DFT results

At the LAK ΔSCF on r2SCAN geometries level, an O atom (neighbours Zn at 2.05 Å (which has 4 O), In at 2.10 Å (5 O), In at 2.30 Å (6 O), In at 2.35 Å (6 O); 3.59 Å from the defect) at interstitial H (charge -1; as H on metal; nearest metals Zn at 1.6 Å, Zn at 1.7 Å, In at 3.0 Å, Zn at 3.3 Å and In at 3.4 Å) in amorphous In-Zn-O with In:Zn = 2:1 (remark: not checked against measurements; a learned potential made the glass; usually not the lowest form at this charge; without the cell's charged background, about 0.2 eV higher per unit of positive charge) shows a core-level O 1s binding-energy shift (relative to its element's mean in the defect-free film) of 0.11 eV. At the LAK on r2SCAN geometries level, an O atom (bonded to 1 In, 1 Ga and 2 Zn; 2.55 Å from the defect) at an O vacancy (charge +2; the missing O was bonded to 2 In, 1 Ga and 1 Zn; nearest metals Zn at 2.2 Å, In at 2.5 Å, In at 2.6 Å, Ga at 3.0 Å and Ga at 3.3 Å) in low-density amorphous InGaZnO4 (5.53 g/cm³) (remark: such values missed their lab check; a learned potential made the glass; includes a lasting rearrangement of the glass) shows a quadrupole coupling C_Q of ¹⁷O of -3.18 MHz. According to PBEsol ΔSCF on r2SCAN+rVV10 geometries, a surface Mo atom (bonded to H and 10 Mo, and to C and Ga of the adsorbate; 0.1 Å above the adsorbate-free surface's top heavy atom; one of 2 alike) beside intact adsorbed GaEt3 on bare Mo(110) (coverage 0.89 per nm²) (remark: its lab check passed, but had no case like this; at best metastable, as a reacted form is lower) has a core-level Mo 3d5/2 binding energy (from the Fermi level, calibrated to one measured line) of 227.81 eV and a core-level Mo 3d5/2 binding-energy shift (relative to the substrate's own line) of -0.09 eV. At the r2SCAN-D4//rev-vdW-DF2 level, the sublimation 2 MoOF4(s) → Mo2F8O2(g) (chain structure, space group P21/c, 8 formula units per primitive cell) (remark: the same calculation in rev-vdW-DF2 missed its lab check on differences between like compounds) shows a static sublimation energy (no vibrations) of 85.5 kJ/mol and a sublimation enthalpy at 298 K of 80.7 kJ/mol. At the r2SCAN ΔSCF on r2SCAN+rVV10 geometries level, a C atom (in C6H19HfN4; bonded to 3 H and N; one of 2 alike) of the adsorbed product of the step O-Hf(NEtMe)3* + N2H4 → O-Hf(NEtMe)2(NHNH2)* + HNEtMe (earlier: Hf(NEtMe)4 binds at O-H and loses NEtMe as HNEtMe) on α-cristobalite SiO2(101) with 4.9 single silanols per nm² (coverage 0.61 per nm²) (remark: not checked against measurements; the product may have lower forms) shows a core-level C 1s binding-energy shift (relative to C bonded to 3 H and N in gaseous Hf(NEtMe)4) of 0.14 eV, an initial-state part of the C 1s shift (relative to C bonded to 3 H and N in gaseous Hf(NEtMe)4) of 0.53 eV and a final-state (screening) part of the C 1s shift (relative to C bonded to 3 H and N in gaseous Hf(NEtMe)4) of -0.39 eV. According to RPBE on rescaled rev-vdW-DF2 geometries, a single Pt-for-Cu substitution 1.0 Å under the terminating Al plane of θ-CuAl2(001) (remark: the same calculation in rev-vdW-DF2 missed its lab check on pure metals) has a substitution energy (Pt taken from solid Pt, Cu returned to solid Cu) of -2.08 eV and a segregation energy (from the like site 3.5 Å deep, negative if this site is favored) of -0.22 eV. At the DFT (r2SCAN) level, a Zn atom (bonded to 3 O and 1 H; to 4 O without the defect; 1.93 Å from the defect) at an O vacancy holding two H (charge +2; as one H on metal and a hydroxyl; the missing O was bonded to 1 In, 1 Ga and 2 Zn; nearest metals Ga at 1.7 Å, Zn at 2.1 Å, Zn at 2.3 Å, In at 2.8 Å and Ga at 3.5 Å) in amorphous In-Ga-Zn-O (In:Ga:Zn = 1:3:2) (remark: such values missed their lab check; a learned potential made the glass) shows a quadrupole coupling C_Q of ⁶⁷Zn of 40.5 MHz and a field-gradient asymmetry η of 0.40. At the ωB97X-D3(BJ) level, the gas-phase reaction Ru(C2H5)Cp(CO)2 + Si(O)(OSiH3)3 → Ru(CH3CH)Cp(CO)2 + Si(OH)(OSiH3)3 (second reactant: a molecular model of a non-bridging oxygen, which is an Si-O radical; surface modeled: silica) shows a Hirshfeld charge on the Ru in the first product of 0.33 e, a O-H distance (new bond in the second product) of 0.96 Å, a O-H Mayer bond order (new bond in the second product) of 0.93 and a Hirshfeld charge on the O at the reaction site in the second product of -0.31 e. At the hybrid DFT (HSE06) level, substitutional defect Ni_Mo in an unsupported 2H-MoSe2 sheet one monolayer thick (remark: the spin is unsure; may be a broken-symmetry spin state; such sites, shapes and spins missed their lab check) shows a net spin moment (charge 0) of 0.0 μB. According to hybrid DFT (HSE06), a Co interstitial defect (Co_i) in 4H-SiC (in its lowest form at each charge) (remark: not checked against measurements) has a relaxation volume (charge +1, Fermi level at the valence band top) of 7.9 Å³, a relaxation volume (charge +1, Fermi level at the conduction band bottom) of 8.2 Å³, a slope of the formation energy with tensile biaxial strain in the (001) plane (charge +1, Fermi level at the valence band top) of -279 meV/% and a slope of the formation energy with tensile strain under uniaxial stress along [100] (charge +1, Fermi level at the valence band top) of -111 meV/%. At the HSE06 ΔSCF on r2SCAN+rVV10 geometries level, a Si atom (bonded to 2 H and 2 Cl, and to N of the surface) of intact adsorbed SiH2Cl2 on a-Si3N4 with 4.3 NH2/nm² and 4.3 NH/nm² (coverage 0.86 per nm²) (remark: not checked against measurements; one small patch, and a learned potential made the glass; the surface is metastable, as it has a lower form) shows a core-level Si 2p3/2 binding-energy shift (relative to Si bonded to 2 H and 2 Cl in gaseous SiH2Cl2) of -2.91 eV. At the DFT (r2SCAN) level, a Sc interstitial defect (Sc_i) in diamond cubic Si [Fd-3m, no. 227] (in its lowest form at each charge) (remark: the spin is unsure) shows a transition level above valence band (+2/+1) of 0.27 eV, a pressure coefficient of the transition level's height above the valence band (+2/+1) of -14 meV/GPa and a pressure coefficient of the transition level's depth below the conduction band (+2/+1) of -3 meV/GPa. In experiments on Si (Fd-3m), the defect level below the conduction band is 0.5 eV (for Sc, double donor, interstitial). According to r2SCAN+rVV10, the reaction Hf(NEtMe)4 → HfC12H32N4(H)* (in which the surface's O-H bond parts, with what it took from the surface in brackets; Hf(NEtMe)4 = tetrakis(ethylmethylamido)hafnium) at a full inhibitor layer of bis(dimethylamino)dimethylsilane (bound by SiMe2(NMe2)2 + H* → SiC4H12N* + C2H7N; 1.7 per nm²) on amorphous HfO2 with 6.7×10¹⁴ OH/cm² (1.19 nm² cell) (remark: one patch of a glass that a learned potential made) has a reacting N-H distance at the transition state of 1.32 Å, a reacting O-H distance at the transition state of 1.21 Å and a reacting Hf-O distance at the transition state of 4.48 Å. At the DFT (LDA) level, wurtzite Al0.67Sc0.33N alloyed with Zn and Si at 4.17% and 4.17% of the cation sites, respectively (stress-free, one quasi-random Al28Sc16Si2Zn2N48 cell, single domain) (remark: not checked against measurements) shows an elastic constant C11 of 304 GPa, an elastic constant C12 of 156 GPa, an elastic constant C13 of 141 GPa, an elastic constant C33 of 188 GPa and an elastic constant C44 of 96 GPa. At the r2SCAN-D4//rev-vdW-DF2 level, gaseous HfC10H30N6Si in the saturated vapor over solid Hf2(C6H18N4Si)2(NMe2)4 (C6H18N4Si has SMILES CN(C)[Si]([N-2])(N(C)C)N(C)C) (molecular crystal, space group P21/c, 2 formula units per primitive cell) (remark: the same calculation in rev-vdW-DF2 missed its lab check on differences between like compounds; melting and decomposition are ignored; this method overstates metal-organics' vapor pressures, on average over tenfold) shows a mole fraction (at the temperature where the vapor pressure is 1 Torr) of 1e-16. At the binary-encounter-Bethe (BEB) theory on Hartree-Fock orbitals with an ωB97M-V threshold level, gaseous Ti(iPr)(OMe)3 (name: isopropyltrimethoxotitanium) (remark: not checked against measurements; Hartree-Fock's electronic state may differ from DFT's) shows a total electron-impact ionization cross section at 70 eV of 24.0 Å², a total electron-impact ionization cross section at 100 eV of 23.9 Å², a total electron-impact ionization cross section at 200 eV of 19.6 Å², a total electron-impact ionization cross section at 500 eV of 11.8 Å² and a total electron-impact ionization cross section at 1000 eV of 7.23 Å².